DFT results

Formula; Symmetry; Case; Theory; Remark; Result
WIr₃ (100) surface; No. 59; thickness t = 8.7 Å; hybrid DFT (HSE06); doubtful: it includes the strain energy of another functional's geometry; surface energy per unit area 3.0 J/m²
Mg₂Sc₃Cu; No. 123; -; hybrid DFT (HSE06); doubtful: it includes the strain energy of another functional's geometry; ΔEf -0.1 eV per atom
Mg₂V₂O₇ (110) surface; No. 12; thickness t = 15.1 Å; r2SCAN+D3(BJ); -; surface energy per unit area 0.8 J/m²
PtGeTe (010) surface; No. 29; thickness t = 12.6 Å; HSE03; -; electron affinity 5.0 eV
Ca3Mg2Al7; C2/m; (100) surface, 4.6 Å film; DFT (LDA); -; work function 3.5 eV
CsMnO₆At; No. 149; neutral native oxygen interstitial (Oᵢ), 27 atoms/cell; DFT (r2SCAN); -; "net spin magnetic moment per cell 11 μ_B; max. atomic spin moment ms 2.727 μ_B"
V₃S₂; No. 139; two-dimensional crystal, 2 ML; PBEsol+DMFT; -; "maximum long-time d-shell magnetic moment in the paramagnetic phase 0.184 μ_B; largest equal-time local magnetic moment of any d shell 1.852 μ_B; quasiparticle mass renormalisation 1.264"
BaZnOS (11-20) surface; No. 156; thickness t = 6.0 Å; DFT (r2SCAN); -; surface energy per unit area 0.5 J/m²